Ir7Al (space group Fm-3m) by M06-SX => density of states within about 0.2 eV of the Fermi level 0.538 states/eV per atom
TaNiB (space group Cmcm), at a pressure of 8 GPa by r²SCAN+rVV10 => density of states within about 0.2 eV of the Fermi level 0.314 states/eV per atom
TaTiRu2 (space group Pmma), +1% isotropic strain within the (010) plane by DFT-r2SCAN => density of states within about 0.2 eV of the Fermi level 0.579 states/eV per atom, energy relative to the unstrained cell 3.277 meV/atom, mean in-plane stress, positive in tension 3.672 GPa
Hf3IrAu2Al3 (space group P-62m) by SCAN => density of states within about 0.2 eV of the Fermi level 0.448 states/eV per atom